Simulation summary

| Formula | System | Functional | Remark | Result |
|---|---|---|---|---|
| thermal ALD of NiSi2 on Si-terminated NiSi2(111) using NiCl2(TMEDA) followed by SiH2I2 | doses: 10 Pa for 2 s then 100 Pa for 10 s, with 5 s purges, tmeda: tetramethylethylenediamine | a mean-field microkinetic model on r2SCAN+rVV10//rev-vdW-DF2 (worse than guessing on published processes) | this model missed its lab check; growth from the precursor alone may be false; the model has no sink for the precursor's carbon, so any that stays limits growth; the precursor may be bound too weakly, as this method favours another spin; saturation is unsure, as dense layers rebuild the surface; no growth of NiSi2; that may be false, as this functional puts deposition too far uphill; not yet steady | net Ni growth per cycle (100 °C) 0.00 atoms/nm²; net Si growth per cycle (100 °C) 0.00 atoms/nm² |
| NiSi grown by thermal ALD on Ni/Si-terminated NiSi(111) with sequential pulses of Ni(Me-AMD)2 and then SiH3Cl | doses: 10 Pa for 2 s then 100 Pa for 10 s, with 5 s purges, Me-amd: N,N'-dimethylacetamidinate | a mean-field microkinetic model on r2SCAN+rVV10//rev-vdW-DF2 (worse than guessing on published processes) | this model missed its lab check; growth from the precursor alone may be false; the precursor already loosens a ligand as it lands; the model has no sink for the precursor's carbon, so any that stays limits growth; unlimited, CVD-like growth from an endless supply of gas, off the film's composition, with solid C favoured | net Ni growth per cycle (200 °C) 7.1 atoms/nm²; net Si growth per cycle (200 °C) 0.017 atoms/nm²; net Ni growth per cycle (300 °C) 450 atoms/nm²; net Si growth per cycle (300 °C) 0.00 atoms/nm²; net Ni growth per cycle (400 °C) 450 atoms/nm²; net Si growth per cycle (400 °C) 0.048 atoms/nm² |